DFT results

(100) Mg2SnSiN4 surface (No. 82), 11.8 Å film / GGA-PBE / electron affinity 4.8 eV
InSb, (110) film, about 9 Å thick, with As for the outermost Sb / PBEsol+D3(BJ) / electron affinity 4.0 eV